Calculated properties

Crystal & System & Functional & Remark & Energy of the transition state relative to the gas-phase reactant [eV] \\
\hline
Cl–H bond cleavage in HCl* on Al-terminated Al$_{3}$Ta(110) precovered to 9.3 C per nm² & lateral cell area: 1.4 nm² & r2SCAN+rVV10//rev-vdW-DF2 & the same calculation in rev-vdW-DF2 missed its lab check on clean surfaces' barriers; the layer has a lower arrangement that the search missed; the barrier may be far too high, as the path may not begin at the reactant's lowest pose; the surface itself rearranges; the layer rearranges into a higher form than its reference, and a lower one may exist; the search may have missed a lower arrangement of the layer; may include a further rebuilding of the surface; any barrier to entering the layer is left out & -0.12 \\
dissociation of adsorbed H$_{2}$O to adsorbed OH and H on Ir(111) with 3.1 preadsorbed acetylacetonate ligands per nm² & 1.61 nm² cell, acac: acetylacetonate & rev-vdW-DF2 & this method missed its lab check on clean surfaces' barriers; the layer has a lower arrangement that the search missed; the barrier may be too high, as the path starts above the reactants' lowest state; counts from the reactant's rearranged layer; the top may be too high, as its layer is in a higher form than the reactant's; the search may have missed a lower arrangement of the layer; any barrier to entering the layer is left out & 0.04 \\